Simulation summary

With r²SCAN, we obtain for tungsten silicide (WSi2) in #139 (C11b, tension ∥ [110], all other σ_ij = 0) (remark: not checked against measurements; in r2SCAN an instability sets in before the peak) an engineering strain corresponding to the ideal tensile strength of 22.5 %.